First-principles data

r²SCAN+rVV10 predicts that the reaction BuNH2 → C4H10N* + H* (by C-H scission; BuNH2 = butylamine) on bare Ru(0001) (1.01 nm² cell) (remark: not checked against measurements) has a reaction energy (from the separated reactants to the adsorbed products) of -2.12 eV.
RPBE//rev-vdW-DF2 predicts that *SiH₂F₂ → *SiHF₂ + *H over Mo(111) (remark: not checked against measurements) has a reaction energy (each species adsorbed separately) of -1.03 eV.